Computed values

Ba2Gd2Cu2Ti2O11 (Pmc21) was studied in HSE06, on the structure from r2SCAN+U, of the electrons alone, at long wavelengths, where its index of refraction (n) equals 2.203 and its optical birefringence equals 0.129.

Gd7ScW12O48 (R3) was studied in HSE06, of the electrons alone, at long wavelengths, where its index of refraction (n) equals 1.583 and its optical birefringence equals 0.001.

Within r2SCANh, of the electrons alone, at long wavelengths, triclinic CsZr₂Ti₃NbO₁₃ (#2) is found to have an index of refraction (n) of 1.822 and an optical birefringence of 0.390.

tetragonal Tl₂Ga₄Te₉ (#83) was studied in r2SCAN, of the electrons alone, at long wavelengths, where its index of refraction (n) equals 3.481 and its optical birefringence equals 0.270.

Rh2Si3Te3 (R-3) was studied in HSEsol, of the electrons alone, at long wavelengths, where its index of refraction (n) equals 3.924 and its optical birefringence equals 0.017.

Within r2SCAN, of the electrons alone, at long wavelengths, orthorhombic AlSnF₅ (#19) is found to have an index of refraction (n) of 1.600 and an optical birefringence of 0.010.

Within HSE06, on the structure from r2SCAN+U, of the electrons alone, at long wavelengths, orthorhombic LiCu₂GaTi₂O₈ (#44) is found to have an index of refraction (n) of 2.074 and an optical birefringence of 0.173.

Within HSE06, on the structure from r2SCAN+U, of the electrons alone, at long wavelengths, Be4Al7CrO16 (Pm) is found to have an index of refraction (n) of 1.773 and an optical birefringence of 0.015.